Calculated properties

- ReC2 (#194): PET-OMat-S (machine-learned potential) energy of formation 1.3 eV/atom
- W2IrCu (#25): RPBE (remark: doubtful: it includes the strain energy of another functional's geometry) energy of formation 0.1 eV/atom
- ScGaN2 (#156): rev-vdW-DF2 energy of formation -1.1 eV/atom
- Li3Ca (Pm-3m): PBEsol energy of formation 0.1 eV/atom
- YGaN2 (#115): PW91 energy of formation -1.0 eV/atom
- ZrTiC2 (#129), 2 + 2 superlattice: WC energy of formation -0.9 eV/atom
- HfPt2Sn (Fm-3m): MACE-MPA-0 (machine-learned potential) energy of formation -0.8 eV/atom
- YZr3B8 (#191): PBE energy of formation -0.9 eV/atom
- Mo2RuCu (#99): SCAN (remark: doubtful: it includes the strain energy of another functional's geometry) energy of formation 0.2 eV/atom
- Ba3ZnCd2 (#164): LDA energy of formation -0.3 eV/atom
- TiNbN2 (P-6m2): PBEsol energy of formation -1.5 eV/atom
- HfMoN (#156): PET-OMat-S (machine-learned potential) energy of formation -0.8 eV/atom